Relaxed structures from a DFT study of an Al vacancy near the interface of pseudomorphic Al0.25Ga0.75N on GaN(0001)

They can include metastable forms and reference structures, such as a clean host or a free molecule. Learned potentials proposed many of the starting structures, and made any amorphous part.

A periodic cell (Al19Ga140N160, charge -2, net moment 1 μB), relaxed in r2SCAN:
319
Lattice="12.7344 0 0 0 11.0283 0 0 0 25.7721" pbc="T T T"
N 3.181 1.84 0.662
N 6.365 1.843 0.701
N 9.549 1.84 0.662
N 12.732 1.841 0.71
N 1.588 4.596 0.708
N 4.776 4.595 0.701
N 7.954 4.595 0.701
N 11.142 4.596 0.708
N 3.181 7.356 0.707
N 6.365 7.354 0.66
N 9.549 7.356 0.707
N 12.732 7.354 0.664
N 1.591 10.11 0.709
N 4.771 10.11 0.707
N 7.958 10.11 0.707
N 11.139 10.11 0.709
Ga 1.595 0.924 1.33
Ga 4.769 0.924 1.327
Ga 7.96 0.924 1.327
Ga 11.134 0.924 1.33
Ga 3.183 3.672 1.327
Ga 6.365 3.678 1.337
Ga 9.547 3.672 1.327
Ga 12.732 3.678 1.342
Ga 1.585 6.438 1.33
Ga 4.778 6.436 1.327
Ga 7.951 6.436 1.326
Ga 11.145 6.438 1.33
Ga 3.182 9.192 1.341
Ga 6.365 9.186 1.328
Ga 9.548 9.192 1.341
Ga 12.732 9.186 1.331
N 1.591 0.922 3.287
N 4.771 0.922 3.284
N 7.958 0.922 3.284
N 11.138 0.922 3.287
N 3.181 3.676 3.285
N 6.365 3.678 3.291
N 9.548 3.676 3.285
N 12.732 3.678 3.295
N 1.587 6.436 3.287
N 4.775 6.436 3.284
N 7.954 6.436 3.284
N 11.142 6.436 3.287
N 3.181 9.192 3.294
N 6.365 9.189 3.286
N 9.548 9.192 3.294
N 12.732 9.19 3.288
Ga 3.182 1.84 3.93
Ga 6.365 1.839 3.925
Ga 9.548 1.84 3.93
Ga 12.732 1.839 3.928
Ga 1.591 4.597 3.927
Ga 4.773 4.597 3.926
Ga 7.957 4.597 3.925
Ga 11.139 4.597 3.927
Ga 3.182 7.353 3.927
Ga 6.365 7.353 3.929
Ga 9.548 7.353 3.927
Ga 12.732 7.353 3.932
Ga 1.589 10.111 3.928
Ga 4.774 10.112 3.926
Ga 7.955 10.112 3.926
Ga 11.141 10.111 3.928
N 3.181 1.84 5.88
N 6.365 1.839 5.877
N 9.548 1.84 5.88
N 12.732 1.839 5.879
N 1.59 4.597 5.879
N 4.773 4.597 5.877
N 7.957 4.597 5.877
N 11.14 4.597 5.879
N 3.181 7.353 5.879
N 6.365 7.354 5.879
N 9.548 7.353 5.879
N 12.732 7.354 5.882
N 1.589 10.111 5.88
N 4.773 10.111 5.878
N 7.956 10.111 5.878
N 11.141 10.111 5.88
Ga 1.589 0.92 6.525
Ga 4.774 0.92 6.525
Ga 7.955 0.92 6.525
Ga 11.14 0.92 6.525
Ga 3.182 3.678 6.525
Ga 6.365 3.678 6.524
Ga 9.547 3.678 6.525
Ga 12.732 3.678 6.525
Ga 1.59 6.434 6.526
Ga 4.773 6.434 6.525
Ga 7.956 6.434 6.525
Ga 11.139 6.434 6.526
Ga 3.182 9.192 6.525
Ga 6.365 9.192 6.524
Ga 9.548 9.192 6.525
Ga 12.732 9.192 6.527
N 1.588 0.92 8.471
N 4.774 0.921 8.47
N 7.955 0.921 8.47
N 11.14 0.92 8.471
N 3.182 3.679 8.47
N 6.364 3.678 8.471
N 9.547 3.679 8.47
N 12.732 3.677 8.474
N 1.589 6.435 8.472
N 4.772 6.434 8.47
N 7.956 6.434 8.47
N 11.14 6.435 8.472
N 3.181 9.192 8.474
N 6.364 9.193 8.469
N 9.548 9.192 8.474
N 12.732 9.191 8.474
Ga 3.182 1.84 9.119
Ga 6.365 1.841 9.126
Ga 9.547 1.84 9.12
Ga 12.732 1.838 9.123
Ga 1.591 4.597 9.124
Ga 4.774 4.597 9.127
Ga 7.955 4.597 9.127
Ga 11.138 4.597 9.124
Ga 3.182 7.352 9.125
Ga 6.365 7.355 9.121
Ga 9.547 7.352 9.125
Ga 12.732 7.352 9.123
Ga 1.589 10.111 9.124
Ga 4.775 10.112 9.124
Ga 7.954 10.112 9.124
Ga 11.14 10.111 9.124
N 3.18 1.839 11.056
N 6.365 1.839 11.066
N 9.549 1.839 11.057
N 12.732 1.836 11.068
N 1.592 4.598 11.067
N 4.772 4.598 11.066
N 7.957 4.598 11.066
N 11.137 4.598 11.067
N 3.18 7.351 11.067
N 6.365 7.356 11.058
N 9.549 7.35 11.068
N 12.732 7.352 11.067
N 1.587 10.112 11.069
N 4.776 10.112 11.066
N 7.954 10.112 11.066
N 11.143 10.111 11.069
Ga 1.594 0.923 11.721
Ga 4.773 0.925 11.728
Ga 7.956 0.925 11.728
Ga 11.135 0.923 11.721
Ga 3.185 3.676 11.728
Ga 6.364 3.678 11.736
Ga 9.543 3.676 11.728
Ga 12.732 3.679 11.713
Ga 1.591 6.433 11.727
Ga 4.777 6.434 11.729
Ga 7.951 6.433 11.729
Ga 11.138 6.433 11.727
Ga 3.184 9.191 11.713
Ga 6.364 9.191 11.727
Ga 9.544 9.191 11.713
Ga 12.732 9.189 11.722
N 12.731 3.677 13.646
N 3.179 9.191 13.647
N 9.549 9.191 13.647
N 1.616 0.935 13.671
N 4.732 0.94 13.661
N 7.997 0.94 13.661
N 11.113 0.935 13.671
N 3.177 3.634 13.66
N 9.551 3.634 13.661
N 6.364 3.678 13.657
N 1.56 6.449 13.675
N 11.169 6.449 13.675
N 4.809 6.463 13.662
N 7.92 6.462 13.662
N 6.364 9.166 13.674
N 12.732 9.151 13.673
Al 3.186 1.842 14.283
Al 9.543 1.842 14.283
Ga 12.732 1.842 14.296
Ga 1.6 4.587 14.308
Ga 11.129 4.587 14.308
Ga 3.192 7.348 14.309
Ga 9.537 7.348 14.309
Al 12.732 7.346 14.286
Al 6.364 7.356 14.286
Ga 1.593 10.108 14.296
Ga 4.772 10.124 14.308
Ga 7.957 10.124 14.308
Ga 11.136 10.108 14.296
Ga 6.364 1.857 14.367
Ga 4.789 4.59 14.366
Ga 7.939 4.59 14.367
N 6.365 1.665 16.218
N 3.169 1.833 16.173
N 9.56 1.833 16.173
N 4.624 4.688 16.218
N 8.105 4.687 16.219
N 6.364 7.369 16.174
N 12.732 7.353 16.176
N 12.732 1.871 16.25
N 1.525 4.569 16.253
N 11.203 4.569 16.253
N 3.15 7.42 16.253
N 9.579 7.419 16.253
N 1.608 10.101 16.251
N 4.713 10.062 16.254
N 8.016 10.062 16.254
N 11.121 10.101 16.251
Ga 1.599 0.931 16.846
Ga 4.784 0.931 16.834
Ga 7.946 0.93 16.835
Ga 11.13 0.93 16.846
Ga 3.202 3.681 16.835
Ga 9.528 3.68 16.836
Al 12.731 3.673 16.848
Ga 1.59 6.423 16.836
Ga 4.777 6.426 16.833
Ga 7.952 6.427 16.834
Ga 11.139 6.423 16.836
Al 3.166 9.193 16.847
Ga 6.364 9.194 16.834
Al 9.563 9.193 16.847
Ga 12.732 9.18 16.845
N 12.732 3.671 18.748
N 3.17 9.195 18.748
N 9.559 9.195 18.748
N 1.619 0.939 18.815
N 4.725 0.928 18.815
N 8.004 0.928 18.815
N 11.111 0.939 18.815
N 3.165 3.634 18.816
N 9.565 3.634 18.816
N 1.554 6.45 18.81
N 4.8 6.475 18.814
N 7.929 6.475 18.814
N 11.176 6.45 18.81
N 6.364 9.159 18.81
N 12.732 9.152 18.813
N 6.365 3.68 19.007
Al 3.182 1.84 19.402
Ga 6.365 1.806 19.362
Al 9.547 1.84 19.402
Ga 12.732 1.845 19.407
Ga 1.581 4.59 19.4
Ga 4.744 4.616 19.364
Ga 7.986 4.616 19.364
Ga 11.148 4.59 19.4
Al 12.732 7.35 19.4
Ga 3.177 7.363 19.398
Al 6.365 7.357 19.397
Ga 9.553 7.363 19.398
Ga 1.591 10.11 19.406
Ga 4.764 10.104 19.397
Ga 7.966 10.105 19.397
Ga 11.138 10.11 19.406
N 3.179 1.838 21.303
N 9.551 1.838 21.303
N 6.365 7.356 21.3
N 12.732 7.355 21.299
N 6.365 1.863 21.366
N 12.732 1.878 21.376
N 1.553 4.579 21.373
N 4.793 4.586 21.366
N 7.936 4.585 21.367
N 11.177 4.579 21.373
N 3.176 7.394 21.372
N 9.554 7.394 21.372
N 1.62 10.093 21.375
N 4.737 10.088 21.371
N 7.992 10.088 21.372
N 11.11 10.093 21.375
Al 6.365 3.678 21.928
Ga 1.596 0.925 21.965
Ga 4.767 0.922 21.956
Ga 7.962 0.922 21.956
Ga 11.134 0.925 21.965
Ga 3.18 3.672 21.957
Ga 9.549 3.672 21.958
Al 12.732 3.678 21.967
Ga 1.583 6.438 21.962
Ga 4.777 6.44 21.955
Ga 7.952 6.44 21.956
Ga 11.147 6.438 21.962
Al 3.18 9.191 21.965
Ga 6.365 9.185 21.959
Al 9.549 9.191 21.965
Ga 12.732 9.184 21.965
N 6.365 3.678 23.845
N 1.624 0.94 23.931
N 4.737 0.94 23.926
N 7.993 0.94 23.926
N 11.106 0.94 23.931
N 3.18 3.637 23.926
N 9.55 3.637 23.927
N 12.732 3.677 23.867
N 1.554 6.455 23.928
N 4.808 6.457 23.925
N 7.922 6.457 23.925
N 11.176 6.455 23.929
N 3.18 9.192 23.866
N 6.365 9.152 23.927
N 9.549 9.192 23.866
N 12.732 9.151 23.93
Al 3.182 1.84 24.53
Ga 6.365 1.847 24.511
Al 9.548 1.84 24.53
Ga 12.732 1.844 24.524
Ga 1.587 4.595 24.521
Ga 4.779 4.594 24.511
Ga 7.95 4.594 24.511
Ga 11.143 4.595 24.521
Ga 3.182 7.357 24.52
Al 6.365 7.354 24.528
Ga 9.548 7.357 24.521
Al 12.732 7.353 24.534
Ga 1.593 10.109 24.523
Ga 4.77 10.11 24.52
Ga 7.96 10.11 24.52
Ga 11.137 10.108 24.523

A periodic cell (Al19Ga140N160, charge -2, net moment 1 μB), relaxed in r2SCAN:
319
Lattice="12.7344 0 0 0 11.0283 0 0 0 25.7721" pbc="T T T"
N 3.18 1.838 0.671
N 6.365 1.842 0.703
N 9.55 1.838 0.668
N 12.732 1.841 0.715
N 1.587 4.596 0.716
N 4.776 4.595 0.704
N 7.954 4.595 0.702
N 11.143 4.596 0.714
N 3.18 7.356 0.716
N 6.365 7.354 0.669
N 9.55 7.356 0.713
N 12.732 7.354 0.669
N 1.591 10.109 0.715
N 4.771 10.108 0.714
N 7.959 10.108 0.713
N 11.139 10.109 0.713
Ga 1.594 0.923 1.334
Ga 4.771 0.924 1.327
Ga 7.96 0.924 1.326
Ga 11.135 0.923 1.333
Ga 3.184 3.672 1.328
Ga 6.365 3.677 1.335
Ga 9.546 3.672 1.326
Ga 12.731 3.677 1.345
Ga 1.584 6.437 1.334
Ga 4.779 6.435 1.327
Ga 7.952 6.434 1.326
Ga 11.145 6.437 1.333
Ga 3.182 9.191 1.345
Ga 6.365 9.185 1.332
Ga 9.548 9.191 1.343
Ga 12.732 9.185 1.333
N 1.592 0.92 3.292
N 4.772 0.921 3.288
N 7.959 0.921 3.287
N 11.139 0.92 3.291
N 3.182 3.675 3.288
N 6.365 3.677 3.293
N 9.549 3.675 3.287
N 12.733 3.676 3.299
N 1.588 6.435 3.292
N 4.775 6.435 3.288
N 7.956 6.434 3.287
N 11.143 6.435 3.291
N 3.182 9.191 3.299
N 6.365 9.189 3.291
N 9.55 9.191 3.298
N 12.733 9.188 3.292
Ga 3.183 1.839 3.929
Ga 6.366 1.839 3.924
Ga 9.548 1.839 3.928
Ga 12.733 1.838 3.928
Ga 1.592 4.596 3.927
Ga 4.774 4.596 3.924
Ga 7.958 4.596 3.924
Ga 11.139 4.596 3.927
Ga 3.183 7.351 3.927
Ga 6.366 7.352 3.928
Ga 9.549 7.352 3.926
Ga 12.733 7.353 3.933
Ga 1.589 10.11 3.929
Ga 4.775 10.111 3.926
Ga 7.957 10.111 3.925
Ga 11.142 10.11 3.928
N -0.001 1.838 5.882
N 3.183 1.838 5.882
N 6.366 1.838 5.878
N 9.55 1.838 5.881
N 1.591 4.596 5.882
N 4.774 4.596 5.879
N 7.959 4.596 5.878
N 11.142 4.596 5.881
N -0.001 7.353 5.885
N 3.183 7.352 5.882
N 6.366 7.352 5.881
N 9.55 7.352 5.88
N 1.59 10.109 5.883
N 4.774 10.11 5.88
N 7.959 10.11 5.879
N 11.143 10.109 5.882
Ga 1.59 0.919 6.524
Ga 4.776 0.919 6.522
Ga 7.957 0.919 6.521
Ga 11.142 0.919 6.523
Ga -0.001 3.676 6.524
Ga 3.183 3.677 6.523
Ga 6.367 3.676 6.521
Ga 9.55 3.677 6.522
Ga 1.591 6.433 6.525
Ga 4.774 6.433 6.523
Ga 7.959 6.433 6.522
Ga 11.141 6.433 6.524
Ga -0.001 9.191 6.526
Ga 3.183 9.19 6.524
Ga 6.367 9.191 6.52
Ga 9.55 9.191 6.523
N 1.59 0.917 8.472
N 4.775 0.918 8.469
N 7.958 0.918 8.468
N 11.144 0.918 8.471
N 0 3.675 8.475
N 3.183 3.677 8.471
N 6.367 3.676 8.47
N 9.551 3.677 8.469
N 1.591 6.433 8.474
N 4.774 6.433 8.471
N 7.959 6.434 8.47
N 11.143 6.433 8.472
N 0 9.189 8.476
N 3.183 9.19 8.475
N 6.367 9.191 8.467
N 9.551 9.191 8.473
Ga -0.001 1.836 9.121
Ga 3.183 1.837 9.114
Ga 6.367 1.837 9.119
Ga 9.551 1.838 9.114
Ga 1.593 4.595 9.121
Ga 4.776 4.595 9.12
Ga 7.96 4.596 9.12
Ga 11.141 4.596 9.12
Ga -0.001 7.351 9.122
Ga 3.184 7.35 9.121
Ga 6.367 7.354 9.115
Ga 9.551 7.351 9.121
Ga 1.591 10.109 9.123
Ga 4.777 10.109 9.119
Ga 7.957 10.11 9.119
Ga 11.143 10.11 9.123
N 0 1.835 11.069
N 3.181 1.837 11.054
N 6.368 1.834 11.06
N 9.554 1.836 11.051
N 1.594 4.596 11.067
N 4.776 4.595 11.066
N 7.963 4.597 11.061
N 11.143 4.597 11.064
N 3.182 7.349 11.068
N 0.001 7.35 11.067
N 6.367 7.356 11.054
N 9.554 7.35 11.064
N 1.589 10.109 11.071
N 4.778 10.108 11.063
N 7.957 10.108 11.062
N 11.146 10.11 11.069
Ga 1.595 0.92 11.72
Ga 4.774 0.92 11.719
Ga 7.963 0.92 11.719
Ga 11.138 0.921 11.721
Ga 3.185 3.671 11.714
Ga 6.374 3.672 11.716
Ga 9.551 3.672 11.719
Ga 12.733 3.676 11.711
Ga 1.592 6.432 11.723
Ga 4.781 6.436 11.715
Ga 7.957 6.435 11.72
Ga 11.141 6.431 11.726
Ga -0.001 9.187 11.722
Ga 3.187 9.19 11.711
Ga 6.368 9.191 11.724
Ga 9.548 9.189 11.713
N 4.729 0.934 13.649
N 8.003 0.937 13.649
N 9.56 3.631 13.649
N 0.002 3.675 13.648
N 6.376 3.672 13.644
N 7.924 6.467 13.65
N 3.183 9.186 13.648
N 9.552 9.191 13.647
N 1.62 0.933 13.672
N 11.116 0.934 13.671
N 3.183 3.633 13.659
N 1.564 6.446 13.675
N 11.172 6.447 13.674
N 4.811 6.456 13.659
N 0 9.149 13.674
N 6.367 9.164 13.672
Ga -0.001 1.838 14.299
Al 3.189 1.833 14.281
Ga 6.369 1.837 14.344
Al 9.546 1.841 14.282
Ga 1.598 4.585 14.301
Ga 4.802 4.582 14.276
Ga 7.961 4.597 14.343
Ga 11.131 4.586 14.31
Ga 3.192 7.348 14.302
Ga 9.541 7.35 14.311
Al 12.733 7.345 14.287
Al 6.374 7.357 14.283
Ga 1.594 10.104 14.297
Ga 4.777 10.121 14.311
Ga 7.961 10.125 14.311
Ga 11.138 10.108 14.3
N 6.352 1.662 16.185
N 3.173 1.823 16.172
N 9.557 1.837 16.17
N 4.562 4.719 16.166
N 8.112 4.701 16.184
N 0.006 7.349 16.177
N 6.375 7.366 16.172
N 0.003 1.869 16.252
N 1.555 4.566 16.253
N 11.209 4.57 16.253
N 3.17 7.39 16.253
N 9.585 7.425 16.253
N 1.616 10.087 16.25
N 4.717 10.053 16.253
N 8.016 10.072 16.254
N 11.124 10.103 16.252
Ga 4.793 0.921 16.849
Ga 7.934 0.95 16.845
Ga 9.512 3.683 16.846
Ga 7.966 6.423 16.847
Ga 11.14 6.424 16.845
Ga 6.375 9.199 16.844
Ga 1.598 0.916 16.856
Ga 11.125 0.934 16.853
Ga 3.172 3.63 16.881
Al 0 3.669 16.855
Ga 1.588 6.424 16.854
Ga 4.807 6.473 16.878
Al 3.174 9.183 16.855
Al 9.563 9.199 16.855
Ga 12.73 9.178 16.853
N -0.001 3.674 18.75
N 3.173 9.187 18.75
N 1.62 0.936 18.818
N 4.727 0.926 18.817
N 7.995 0.936 18.815
N 11.108 0.941 18.817
N 3.169 3.632 18.826
N 9.555 3.638 18.815
N 1.555 6.449 18.816
N 4.803 6.468 18.824
N 7.93 6.471 18.816
N 11.176 6.451 18.812
N 6.366 9.156 18.813
N 9.557 9.196 18.751
N 12.732 9.151 18.816
N 6.348 3.688 18.968
Al 3.189 1.834 19.416
Al 9.538 1.846 19.405
Ga 12.73 1.845 19.413
Ga 6.36 1.876 19.368
Ga 1.583 4.588 19.417
Ga 4.794 4.586 19.404
Ga 7.922 4.585 19.368
Ga 11.135 4.588 19.405
Al 12.73 7.349 19.409
Ga 3.181 7.358 19.416
Al 6.373 7.354 19.412
Ga 9.546 7.359 19.406
Ga 1.595 10.106 19.414
Ga 4.769 10.11 19.407
Ga 7.962 10.118 19.403
Ga 11.134 10.111 19.412
N 3.178 1.838 21.313
N 9.55 1.839 21.307
N 6.364 7.355 21.31
N 12.732 7.354 21.305
N 6.363 1.846 21.39
N 12.732 1.877 21.379
N 1.549 4.577 21.381
N 4.77 4.598 21.406
N 7.95 4.595 21.39
N 11.178 4.578 21.376
N 3.174 7.396 21.381
N 9.556 7.396 21.377
N 1.619 10.093 21.379
N 4.736 10.084 21.377
N 7.993 10.086 21.375
N 11.11 10.094 21.378
Al 6.364 3.678 21.894
Ga 1.596 0.926 21.972
Ga 4.773 0.92 21.967
Ga 7.957 0.923 21.964
Ga 11.13 0.927 21.968
Ga 3.178 3.673 21.976
Ga 9.544 3.676 21.964
Al 12.729 3.678 21.973
Ga 1.582 6.437 21.97
Ga 4.775 6.441 21.975
Ga 7.955 6.435 21.965
Ga 11.145 6.436 21.966
Al 3.18 9.192 21.973
Ga 6.366 9.184 21.965
Al 9.549 9.192 21.969
Ga 12.731 9.184 21.97
N 6.364 3.678 23.839
N 1.622 0.939 23.937
N 4.732 0.937 23.938
N 7.996 0.938 23.936
N 11.107 0.94 23.935
N 3.174 3.634 23.944
N 9.553 3.635 23.937
N 12.731 3.677 23.873
N 1.553 6.454 23.936
N 4.807 6.463 23.942
N 7.922 6.461 23.937
N 11.176 6.454 23.933
N 12.732 9.15 23.935
N 3.179 9.192 23.873
N 6.365 9.154 23.934
N 9.55 9.192 23.87
Al 3.18 1.838 24.539
Al 9.548 1.839 24.535
Ga 12.731 1.843 24.528
Ga 6.365 1.851 24.505
Ga 1.585 4.593 24.529
Ga 4.783 4.591 24.507
Ga 7.946 4.591 24.505
Ga 11.141 4.594 24.526
Ga 3.181 7.358 24.529
Al 6.366 7.356 24.537
Ga 9.548 7.357 24.525
Al 12.731 7.352 24.537
Ga 1.592 10.108 24.528
Ga 4.77 10.11 24.526
Ga 7.96 10.111 24.524
Ga 11.136 10.108 24.526

A periodic cell (Al19Ga140N160, charge +2, net moment 1 μB), relaxed in r2SCAN:
319
Lattice="12.7344 0 0 0 11.0283 0 0 0 25.7721" pbc="T T T"
N -0.001 1.831 0.713
N 3.183 1.83 0.666
N 6.365 1.832 0.71
N 9.548 1.83 0.664
N 1.59 4.585 0.711
N 4.777 4.584 0.709
N 7.954 4.584 0.707
N 11.141 4.584 0.708
N 3.183 7.344 0.712
N 6.366 7.34 0.664
N 9.546 7.343 0.709
N 12.733 7.342 0.665
N 1.592 10.099 0.713
N 4.772 10.099 0.712
N 7.958 10.099 0.713
N 11.139 10.099 0.714
Ga 1.595 0.914 1.346
Ga 4.768 0.913 1.346
Ga 7.963 0.914 1.345
Ga 11.135 0.914 1.344
Ga 3.182 3.661 1.346
Ga 9.548 3.661 1.344
Ga 1.584 6.428 1.345
Ga 4.779 6.427 1.346
Ga 7.951 6.426 1.346
Ga 11.145 6.427 1.343
Ga 6.365 9.174 1.345
Ga 12.732 9.175 1.345
Ga 6.365 3.667 1.359
Ga 12.732 3.668 1.356
Ga 3.182 9.182 1.357
Ga 9.548 9.18 1.356
N 1.591 0.919 3.297
N 4.771 0.919 3.297
N 7.957 0.919 3.297
N 11.137 0.919 3.297
N 3.181 3.673 3.297
N 6.364 3.674 3.305
N 9.546 3.673 3.296
N 12.731 3.675 3.304
N 1.587 6.433 3.297
N 4.774 6.432 3.297
N 7.953 6.432 3.297
N 11.14 6.433 3.295
N 3.181 9.189 3.305
N 6.364 9.186 3.297
N 9.546 9.188 3.304
N 12.731 9.187 3.297
Ga 3.181 1.837 3.941
Ga 6.364 1.836 3.939
Ga 9.547 1.837 3.941
Ga 12.731 1.836 3.936
Ga 1.59 4.595 3.937
Ga 4.771 4.595 3.939
Ga 7.956 4.594 3.938
Ga 11.138 4.595 3.936
Ga 3.181 7.351 3.937
Ga 6.364 7.352 3.942
Ga 9.547 7.35 3.937
Ga 12.731 7.351 3.938
Ga 1.588 10.109 3.937
Ga 4.774 10.109 3.938
Ga 7.954 10.109 3.937
Ga 11.139 10.109 3.936
N 3.181 1.844 5.896
N 6.363 1.845 5.895
N 9.545 1.844 5.896
N 12.731 1.843 5.892
N 1.589 4.601 5.893
N 4.771 4.601 5.895
N 7.954 4.601 5.894
N 11.136 4.6 5.892
N 3.18 7.359 5.893
N 6.363 7.36 5.897
N 9.545 7.358 5.893
N 12.73 7.358 5.892
N 1.588 10.116 5.893
N 4.772 10.118 5.895
N 7.953 10.117 5.894
N 11.138 10.116 5.892
Ga 1.588 0.926 6.527
Ga 4.773 0.927 6.532
Ga 7.953 0.926 6.53
Ga 11.138 0.926 6.526
Ga 3.179 3.683 6.528
Ga 6.363 3.683 6.529
Ga 9.545 3.683 6.529
Ga 12.73 3.683 6.524
Ga 1.587 6.44 6.524
Ga 4.77 6.44 6.527
Ga 7.954 6.439 6.529
Ga 11.137 6.44 6.523
Ga 3.18 9.198 6.527
Ga 6.363 9.199 6.53
Ga 9.545 9.198 6.526
Ga 12.73 9.198 6.524
N 1.59 0.934 8.488
N 4.774 0.936 8.495
N 7.949 0.935 8.493
N 11.136 0.933 8.486
N 3.179 3.689 8.49
N 6.361 3.69 8.493
N 9.542 3.688 8.49
N 12.729 3.689 8.486
N 1.587 6.447 8.484
N 4.769 6.447 8.487
N 7.952 6.445 8.489
N 11.135 6.447 8.481
N 3.181 9.207 8.49
N 6.362 9.207 8.492
N 9.542 9.207 8.489
N 12.729 9.205 8.482
Ga 9.544 1.849 9.116
Ga 12.729 1.85 9.113
Ga 3.181 1.852 9.12
Ga 6.362 1.856 9.128
Ga 1.587 4.61 9.111
Ga 4.769 4.611 9.115
Ga 7.952 4.609 9.121
Ga 11.135 4.61 9.109
Ga 3.177 7.367 9.112
Ga 6.36 7.368 9.112
Ga 9.545 7.367 9.111
Ga 12.727 7.367 9.107
Ga 1.585 10.125 9.113
Ga 4.772 10.129 9.122
Ga 7.952 10.128 9.122
Ga 11.138 10.124 9.113
N 3.186 1.859 11.09
N 6.362 1.872 11.106
N 9.54 1.851 11.081
N 12.73 1.852 11.076
N 1.589 4.616 11.077
N 4.765 4.62 11.085
N 7.948 4.614 11.094
N 11.133 4.615 11.071
N 3.176 7.374 11.078
N 6.356 7.375 11.075
N 9.544 7.373 11.073
N 12.725 7.372 11.066
N 1.584 10.133 11.077
N 4.775 10.143 11.092
N 7.947 10.14 11.092
N 11.139 10.129 11.075
Ga 1.589 0.94 11.707
Ga 4.777 0.949 11.727
Ga 7.949 0.948 11.725
Ga 11.137 0.936 11.704
Ga 3.177 3.7 11.706
Ga 6.349 3.714 11.717
Ga 9.548 3.69 11.7
Ga 12.726 3.694 11.685
Ga 1.579 6.457 11.696
Ga 4.764 6.457 11.699
Ga 7.952 6.461 11.697
Ga 11.136 6.453 11.698
Ga 3.177 9.217 11.692
Ga 6.36 9.209 11.709
Ga 9.546 9.213 11.693
Ga 12.729 9.208 11.701
N 12.725 3.693 13.639
N 3.183 9.229 13.649
N 1.631 0.965 13.679
N 4.771 0.984 13.726
N 7.959 0.981 13.726
N 11.107 0.955 13.673
N 3.174 3.672 13.688
N 6.325 3.748 13.722
N 9.545 3.651 13.664
N 1.547 6.478 13.662
N 4.785 6.483 13.677
N 7.919 6.482 13.66
N 11.162 6.471 13.667
N 6.359 9.175 13.682
N 9.54 9.22 13.65
N 12.731 9.179 13.67
Al 3.186 1.869 14.273
Ga 6.367 1.931 14.314
Al 9.554 1.857 14.271
Ga 12.733 1.858 14.27
Ga 1.566 4.626 14.265
Ga 7.965 4.629 14.258
Ga 11.137 4.613 14.268
Ga 4.721 4.657 14.337
Ga 3.157 7.391 14.264
Al 6.359 7.369 14.257
Ga 9.543 7.375 14.269
Al 12.721 7.376 14.259
Ga 1.585 10.136 14.278
Ga 4.776 10.136 14.28
Ga 7.948 10.129 14.278
Ga 11.14 10.127 14.276
N 9.561 1.828 16.175
N 0.011 1.883 16.234
N 3.223 1.901 16.177
N 1.552 4.601 16.227
N 11.205 4.583 16.232
N 8.161 4.687 16.168
N 6.328 7.318 16.159
N 3.163 7.409 16.225
N 9.546 7.404 16.232
N 12.722 7.371 16.158
N 1.631 10.119 16.241
N 4.753 10.12 16.248
N 7.969 10.088 16.248
N 11.111 10.099 16.24
N 6.392 2.023 16.456
Ga 1.602 0.949 16.843
Ga 11.168 0.915 16.846
Ga 9.615 3.648 16.841
Al 0.017 3.678 16.832
Ga 3.226 3.775 16.767
Ga 4.72 6.356 16.754
Ga 11.144 6.442 16.83
Ga 1.564 6.457 16.825
Ga 7.942 6.465 16.831
Ga 0.003 9.196 16.839
Al 3.178 9.199 16.833
Ga 6.346 9.162 16.849
Al 9.561 9.188 16.836
Ga 4.702 0.905 16.909
Ga 8.068 0.864 16.906
N 6.489 3.247 17.085
N 6.47 3.35 18.372
N 3.211 3.623 18.744
N 0.008 3.655 18.724
N 4.812 6.406 18.734
N 3.18 9.166 18.722
N 9.56 9.159 18.726
N 1.633 0.931 18.795
N 4.72 0.879 18.829
N 8.033 0.865 18.827
N 11.122 0.92 18.8
N 9.564 3.599 18.791
N 1.555 6.436 18.785
N 7.917 6.427 18.782
N 11.177 6.431 18.79
N 0.004 9.141 18.795
N 6.363 9.116 18.799
Ga 6.377 1.655 19.428
Ga 0.007 1.826 19.416
Al 3.179 1.819 19.412
Al 9.576 1.804 19.431
Ga 1.569 4.585 19.395
Ga 8.042 4.61 19.366
Ga 11.171 4.58 19.41
Ga 4.635 4.657 19.437
Ga 3.16 7.349 19.392
Al 6.362 7.32 19.392
Ga 9.568 7.339 19.409
Al 12.732 7.342 19.402
Ga 4.756 10.041 19.431
Ga 7.98 10.029 19.43
Ga 1.594 10.095 19.409
Ga 11.145 10.087 19.414
N 3.184 1.824 21.288
N 6.37 1.848 21.337
N 9.555 1.812 21.301
N 4.821 4.545 21.325
N 7.907 4.537 21.294
N 1.567 4.555 21.345
N 0 7.332 21.286
N 6.36 7.325 21.273
N 3.19 7.364 21.343
N 0.003 1.856 21.363
N 11.175 4.556 21.356
N 9.546 7.362 21.355
N 1.628 10.072 21.359
N 4.743 10.064 21.37
N 7.99 10.059 21.37
N 11.108 10.068 21.363
Ga 1.596 0.901 21.98
Ga 4.758 0.896 21.982
Ga 7.978 0.891 21.985
Ga 11.144 0.897 21.986
Ga 3.171 3.638 21.984
Al 6.373 3.642 21.961
Ga 9.555 3.642 21.968
Al 0.001 3.655 21.975
Ga 1.583 6.419 21.972
Ga 4.785 6.429 21.981
Ga 7.945 6.414 21.961
Ga 11.152 6.418 21.977
Ga 0.001 9.163 21.978
Al 3.179 9.167 21.979
Ga 6.366 9.155 21.985
Al 9.555 9.164 21.983
N 6.366 3.657 23.84
N 1.628 0.924 23.925
N 4.741 0.923 23.921
N 7.991 0.921 23.924
N 11.108 0.923 23.929
N 3.187 3.622 23.92
N 9.544 3.623 23.912
N 0.001 3.662 23.859
N 1.557 6.437 23.918
N 4.809 6.431 23.917
N 7.92 6.429 23.906
N 11.176 6.438 23.922
N 0 9.135 23.924
N 6.366 9.128 23.926
N 3.182 9.17 23.861
N 9.55 9.171 23.865
Ga 0.001 1.829 24.541
Al 3.183 1.822 24.548
Ga 6.366 1.826 24.54
Al 9.55 1.823 24.544
Ga 1.585 4.58 24.54
Ga 4.782 4.574 24.54
Ga 7.952 4.575 24.537
Ga 11.145 4.578 24.535
Al -0.001 7.338 24.545
Ga 3.18 7.34 24.541
Al 6.368 7.332 24.545
Ga 9.549 7.338 24.536
Ga 1.595 10.091 24.541
Ga 4.769 10.088 24.541
Ga 7.963 10.087 24.542
Ga 11.138 10.09 24.543
